unsupported (101) thin film of polar orthorhombic HfO2 (space group Pmn21) with a thickness of 6 metal-atom layers, indexed on a 3.4 × 5.1 × 3.8 Å cell, with 1 × (OH⁻ added on the positive face and H⁺ added on the negative face) per 26 Å² cell, faces named by its polarization as cut by one-shot HSE06 on r2SCAN+rVV10 orbitals and geometries (remark: not checked against measurements) => E(parent bulk) − E(monoclinic P21/c bulk) 136.2 meV per cation
substrate-free ZrO2 film 8 cation layers thick, cut parallel to the (112) plane of the tetragonal P42/nmc crystal, clean slab, indexed to a 3.6 × 3.6 × 5.2 Å bulk cell by LDA on r2SCAN+rVV10 geometries (remark: not checked against measurements) => E(parent bulk) − E(monoclinic P21/c bulk) 54.7 meV per cation